Computed values

1. GaSCl (R3m), (10-17) surface: r²SCAN+rVV10 surface energy 0.41 J/m2
2. HfZr2Si (P4_2/n), (120) surface plane: r²SCAN surface energy 1.92 J/m2
3. CoNi2CuGa6 (P3m1), (01-14) surface plane, no spin: r²SCAN surface energy 1.48 J/m2
4. TlIn11Th2(BO3)14 (R-3), (0001) surface plane: r²SCAN surface energy 0.89 J/m2